First-principles data

Task: estimate the HSE result for Cr1 K1 Sb1 in P4/nmm, No. 129.
Answer: calculated bandgap 0.00 eV

Task: estimate the r²SCAN result for La1 O6 Ti1 V1 in P-1, No. 2.
Answer: calculated bandgap 3.47 eV

Q: What does r²SCAN+rVV10 give for Cu2 O6 Se1 Ti1 in C2/c, No. 15?
A: The calculated bandgap is 1.29 eV.

Q: What does r²SCAN+rVV10 give for KTiO2 in P41212?
A: The calculated bandgap is 0.24 eV.

Task: estimate the HSE result for rhombohedral FeF3 in R-3c.
Answer: calculated bandgap 5.54 eV

Task: estimate the r²SCAN result for Al1 Cu5 Te4 in P-42m, No. 111.
Answer: calculated bandgap 0.00 eV

Task: estimate the r²SCAN result for orthorhombic MnNiGe in Pnma.
Answer: calculated bandgap 0.00 eV

Task: estimate the r²SCAN result for La1 Mg3 N3 in P-6m2, No. 187.
Answer: calculated bandgap 1.52 eV

Q: What does r²SCAN+rVV10 give for NbMoO5F in Pm?
A: The calculated bandgap is 2.16 eV.

Task: estimate the r²SCAN result for Si2CNF in P3m1.
Answer: calculated bandgap 2.98 eV

Task: estimate the r²SCAN result for ordered Na0.75Li0.25FeO3 in R-3, No. 148.
Answer: calculated bandgap 1.53 eV

Q: What does DD-RSH-CAM with spin-orbit coupling give for indium vanadate in Pbcn, No. 60?
A: The calculated bandgap is 3.96 eV.

Task: estimate the r²SCAN result for bixbyite indium(III) oxide in Ia-3, No. 206.
Answer: calculated bandgap 1.66 eV
As measured, it has a band gap of 2.7 eV (300 K, indirect).

Q: What does r²SCAN+rVV10 give for Al2 Co2 S5 in P1, No. 1?
A: The calculated bandgap is 0.20 eV.

Task: estimate the r²SCAN result for Ba1 Ir1 K1 Ni1 O6 in C2/m, No. 12.
Answer: calculated bandgap 0.71 eV

Q: What does r²SCAN give for silicon pyrophosphate in C2/c, No. 15 (no spin)?
A: The calculated bandgap is 6.83 eV.